Electrons in anti-K2NiF4-type K4OBr2 was studied in HSE06 with spin–orbit coupling, where its maximum PF/τ at 300 K equals 2.7 ×10¹⁰ W/(m K² s), its maximum PF/τ at 600 K equals 7.3 ×10¹⁰ W/(m K² s) and its maximum PF/τ at 900 K equals 13 ×10¹⁰ W/(m K² s).
Within r2SCAN with spin–orbit coupling, holes in SrWON2 [P1] (remark: The undoped crystal's own electrons and holes change the coefficient by 10 μV/K or more up to 10¹⁹ per cm³ at 900 K, and the second set's often at heavier doping and lower temperature too. Those values hang on the gap, and on giving electrons and holes the same relaxation time. r2SCAN usually makes a gap too narrow. HSE06 gives these bands a gap of 1.41 eV) is found to have a maximum PF/τ at 300 K of 14 ×10¹⁰ W/(m K² s), a maximum PF/τ at 600 K of 26 ×10¹⁰ W/(m K² s) and a maximum PF/τ at 900 K of 37 ×10¹⁰ W/(m K² s).
Within r2SCAN with spin–orbit coupling, electrons in LBO (lithium triborate) is found to have a maximum PF/τ at 300 K of 14 ×10¹⁰ W/(m K² s), a maximum PF/τ at 600 K of 28 ×10¹⁰ W/(m K² s) and a maximum PF/τ at 900 K of 36 ×10¹⁰ W/(m K² s).
Electrons in chalcopyrite cadmium tin phosphide [I-42d] was studied in HSE06 with spin–orbit coupling, where its (PF/τ)_max (600 K, abs(S) ≥ 100 μV/K) equals 3.2 ×10¹⁰ W/(m K² s) and its (PF/τ)_max (900 K, abs(S) ≥ 100 μV/K) equals 6.6 ×10¹⁰ W/(m K² s).